{"compound": "tetragonal O6 Sr2 Ta1 V1", "space_group": "P4/mmm", "method": "LDA", "remark": "doubtful: it includes the strain energy of another functional's geometry", "formation energy per atom [eV/atom]": -3.35}
{"compound": "monoclinic S2 Ta1 Te2 Ti1", "space_group": "C2/m", "system": "isolated sheet, 1 layer", "method": "MACE-MPA-0 (machine-learned potential)", "remark": "doubtful: it includes the strain energy of another functional's geometry", "formation energy per atom [eV/atom]": -0.84}
{"compound": "HfTi3O8", "space_group": "Immm", "method": "rSCAN", "remark": "doubtful: it includes the strain energy of another functional's geometry", "formation energy per atom [eV/atom]": -3.41}
{"compound": "orthorhombic Al1 Ga1 O3", "space_group": "Pmn2_1", "method": "GGA-PBEsol", "formation energy per atom [eV/atom]": -2.36}
{"compound": "orthorhombic O5 V1 W1", "space_group": "Pmma", "method": "GGA-PBE", "formation energy per atom [eV/atom]": -2.10}
{"compound": "triclinic Ag1 Au2 C6 N6 Rb3", "space_group": "P-1", "method": "PBE+D3", "remark": "doubtful: it includes the strain energy of another functional's geometry", "formation energy per atom [eV/atom]": -0.06}
{"compound": "SnGeSeTe", "space_group": "R3m", "method": "r²SCAN", "remark": "doubtful: it includes the strain energy of another functional's geometry", "formation energy per atom [eV/atom]": -0.20}
{"compound": "orthorhombic ordered Hf0.5Ti0.5C", "space_group": "Pmmn", "method": "PET-OMAD-S (machine-learned potential)", "formation energy per atom [eV/atom]": -0.92}
{"compound": "orthorhombic Au1 Hg3 S2", "space_group": "Pmma", "method": "rSCAN", "remark": "doubtful: it includes the strain energy of another functional's geometry", "formation energy per atom [eV/atom]": 0.00}
{"compound": "Fe2TeSO8F2", "space_group": "C2", "method": "LDA", "remark": "not the ground state; doubtful: it includes the strain energy of another functional's geometry", "formation energy per atom [eV/atom]": -1.47}
{"compound": "TiNbSi4", "space_group": "Amm2", "method": "LDA", "remark": "doubtful: it includes the strain energy of another functional's geometry", "formation energy per atom [eV/atom]": -0.58}
{"compound": "monoclinic C4 N2 Nb3 Ta3", "space_group": "C2", "method": "PET-OMat-S (machine-learned potential)", "formation energy per atom [eV/atom]": -0.51}
{"compound": "Fe2GeO4", "space_group": "Fd-3m", "method": "LDA", "remark": "doubtful: it includes the strain energy of another functional's geometry", "formation energy per atom [eV/atom]": -1.50}
{"compound": "orthorhombic Cu2 La1 Pt3", "space_group": "Cmmm", "method": "GGA-PBE", "remark": "doubtful: it includes the strain energy of another functional's geometry", "formation energy per atom [eV/atom]": -0.61}
{"compound": "rhombohedral Bi1 Sb1 Te3", "space_group": "R3m", "system": "isolated sheet, 1 layer", "method": "r²SCAN+rVV10", "remark": "doubtful: it includes the strain energy of another functional's geometry", "formation energy per atom [eV/atom]": -0.14}
{"compound": "tetragonal tantalum disilicide", "space_group": "I4/mmm", "experiment": "TaSi2 (P6222): formation enthalpy = -27.9 kcal/mol (298 K)", "method": "RPBE", "formation energy per atom [eV/atom]": -0.37}